RPBE on rescaled r2SCAN geometries predicts that a free-standing 0.49 nm thick (110) film of ZrN (space group Fm-3m) (3 atomic layers, 300 K, current along [1-10]) (remark: not checked against measurements) has a width-normalised ballistic conductance for a chemical potential shift of -0.2 eV of 5.07 G₀/nm, a width-normalised ballistic conductance for a chemical potential shift of -0.1 eV of 5.14 G₀/nm, a width-normalised ballistic conductance for a chemical potential shift of +0.1 eV of 5.50 G₀/nm and a width-normalised ballistic conductance for a chemical potential shift of +0.2 eV of 5.79 G₀/nm. RPBE on rescaled r2SCAN geometries predicts that a free-standing (100) slab, 1.94 nm thick, of cubic RhAl (space group Pm-3m) (13 atomic layers, both faces Al-terminated, 300 K, current along [011]) (remark: not checked against measurements) has a ballistic electrical conductance per unit transverse length of 13.9 G₀/nm, an area-normalized ballistic conductance of 0.550 ×10¹⁵ S/m², a bulk-normalized ballistic conductance per area of 1.31, a bulk-normalized conductivity (CRTA, same τ as bulk) of 0.982 and a percentage of ballistic conductance carried by majority-spin electrons of 62 %. r2SCAN on rescaled PBEsol geometries gives a free-standing (100) slab, 1.76 nm thick, of cubic Pt (space group Fm-3m) (9 atomic layers, 300 K, current along [011]) (remark: not checked against measurements) a ballistic electrical conductance per unit transverse length of 36.6 G₀/nm, an area-normalized ballistic conductance of 1.60 ×10¹⁵ S/m², a bulk-normalized ballistic conductance per area of 0.786 and a bulk-normalized conductivity (CRTA, same τ as bulk) of 0.564. PBEsol on rescaled r2SCAN geometries predicts that a free-standing (111) slab, 0.78 nm thick, of cubic RuAl (space group Pm-3m) (9 atomic layers, both faces Al-terminated, with 6.5 F atoms/nm² adsorbed in an ordered layer on the top face, 300 K, current along [10-1]) (remark: not checked against measurements) has a width-normalised ballistic conductance for a chemical potential shift of -0.2 eV of 7.07 G₀/nm, a width-normalised ballistic conductance for a chemical potential shift of -0.1 eV of 6.01 G₀/nm, a width-normalised ballistic conductance for a chemical potential shift of +0.1 eV of 5.75 G₀/nm and a width-normalised ballistic conductance for a chemical potential shift of +0.2 eV of 5.80 G₀/nm. r²SCAN predicts that a free-standing (001) slab, 1.17 nm thick, of tetragonal WSi2 (space group I4/mmm) (9 atomic layers, both faces Si-terminated and cut 1.29 Å above the next W layer, 300 K, current along [110]) (remark: not checked against measurements) has a ballistic electrical conductance per unit transverse length of 4.88 G₀/nm, an area-normalized ballistic conductance of 0.323 ×10¹⁵ S/m², a bulk-normalized ballistic conductance per area of 2.46 and a bulk-normalized conductivity (CRTA, same τ as bulk) of 1.67. PBEsol on rescaled r2SCAN geometries predicts that a free-standing (111) slab, 1.15 nm thick, of cubic Ta (space group Im-3m) (12 atomic layers, 300 K, current along [10-1]) (remark: not checked against measurements; functionals differ widely on its moments) has a ballistic electrical conductance per unit transverse length of 9.13 G₀/nm, an area-normalized ballistic conductance of 0.622 ×10¹⁵ S/m², a bulk-normalized ballistic conductance per area of 0.347 and a bulk-normalized conductivity (CRTA, same τ as bulk) of 0.117. PBEsol on rescaled r2SCAN geometries predicts that a free-standing (0001) slab, 0.71 nm thick, of hexagonal WC (space group P-6m2) (5 atomic layers, both faces W-terminated, 300 K, current along [11-20]) (remark: not checked against measurements) has a ballistic electrical conductance per unit transverse length of 5.76 G₀/nm, an area-normalized ballistic conductance of 0.632 ×10¹⁵ S/m², a bulk-normalized ballistic conductance per area of 2.08 and a bulk-normalized conductivity (CRTA, same τ as bulk) of 1.99. r²SCAN predicts that a free-standing (112) slab, 1.12 nm thick, of tetragonal TaAs (space group I41md) (10 atomic layers, unlike faces with the top one Ta-terminated, 300 K, current along [11-1]) (remark: not checked against measurements; magnetic here, unlike the bulk, perhaps spuriously; functionals differ widely on its moments; very sensitive to the Fermi level) has a width-normalised ballistic conductance for a chemical potential shift of -0.2 eV of 1.09 G₀/nm, a width-normalised ballistic conductance for a chemical potential shift of -0.1 eV of 0.834 G₀/nm, a width-normalised ballistic conductance for a chemical potential shift of +0.1 eV of 2.19 G₀/nm and a width-normalised ballistic conductance for a chemical potential shift of +0.2 eV of 3.73 G₀/nm.